DFT results

## amorphous SiBCN containing 8 atomic percent hydrogen (modeled as Si28B24N54C8H10), one H2 molecule, at one cell's lowest site, centred 2.82 Å from the nearest atom of the undisturbed glass, closest contact H to H 2.68 Å
rev-vdW-DF2 on r2SCAN+rVV10 geometries results
remark: not checked against measurements; the glass is a bond-switching model; for the intact gas, which may also react with the glass
dissolution energy (referenced to the free gas, negative if favorable): -0.19 eV

## phosphosilicate glass with one P to eight Si (modelled as Si32P4O74), one He atom, at one cell's lowest site, centred 3.26 Å from the nearest atom of the undisturbed glass, closest contact He to O 3.26 Å
PBE0-D3(BJ) on r2SCAN+rVV10 geometries results
remark: not checked against measurements; the glass is a bond-switching model
dissolution energy (referenced to the free gas, negative if favorable): -0.05 eV

## tantalum(III) nitride (TaN) [P-6m2], substitutional silicon on the nitrogen site
r²SCAN results
remark: not checked against measurements; may not be converged with the cell's size
heat of solution of silicon (references: bulk Si, N2): 6.22 eV

## amorphous HfSiO4 with one added Mo atom, charge +4, Fermi level at mid-gap, mean over cells' lowest sites
HSE06 on r2SCAN geometries results
remark: not checked against measurements; a learned potential made the glass
formation energy with μ_Mo set to the energy of an isolated Mo atom: -2.47 eV

## amorphous phase of Si2N2O, one H2 molecule, at one cell's lowest site, centred 2.44 Å from the nearest atom of the undisturbed glass, closest contact H to O 2.21 Å
r2SCAN+rVV10 results
remark: not checked against measurements; a learned potential made the glass
dissolution energy (referenced to the free gas, negative if favorable): 0.00 eV
ZPE correction to the solution energy: 0.13 eV

## densified amorphous SiO2, one HCl molecule, at one cell's lowest site, centred 2.73 Å from the nearest atom of the undisturbed glass, closest contact H to O 1.70 Å
r2SCAN+rVV10 results
remark: not checked against measurements; the glass is a bond-switching model; for the intact gas, which may also react with the glass
dissolution energy (referenced to the free gas, negative if favorable): -0.08 eV
ZPE correction to the solution energy: 0.06 eV

## amorphous phase of GeS2, one H2 molecule, at one cell's lowest site, centred 3.26 Å from the nearest atom of the undisturbed glass, closest contact H to S 3.18 Å
PBE0-D3(BJ) on r2SCAN+rVV10 geometries results
remark: not checked against measurements; a learned potential made the glass
dissolution energy (referenced to the free gas, negative if favorable): -0.14 eV

## niobium(III) nitride (NbN) [P-6m2], substitutional molybdenum on the niobium site
optB86b-vdW on r2SCAN geometries results
remark: not checked against measurements
E_sol(Mo), μ_Mo = E_bulk(Mo), μ_Nb = E_bulk(Nb): 1.25 eV